DFT results

SnSc6Te10 [R-3m] by PET-OMAD-S+D3(BJ) (machine-learned potential) → V/N 27.0 Å3/atom
C4N5Se3 [P-1] by MS1 → calculated band-gap energy 0.00 eV
C6H4ClNO2 [P-1], at p = 1.5 GPa by r²SCAN+D3(BJ) → conduction-band effective mass 1.27 m0
cobalt molybdenum arsenide (CoMoAs2) [P63/mmc] by HSE06 → near-Fermi-level density of states (DOS, window half-width ≈ 0.2 eV) 0.362 states/eV per atom, polycrystalline shear modulus in the Voigt-Reuss-Hill approximation 107.8 GPa, Hill-averaged Young's modulus 273.1 GPa, C11 295.6 GPa, C12 130.2 GPa, C13 144.2 GPa